Compound; Space group; Functional; Remark; Highest-frequency Γ mode without LO–TO splitting [cm⁻¹]
ZrAuIn2; P4/mmm; r²SCAN; without LO-TO splitting; 199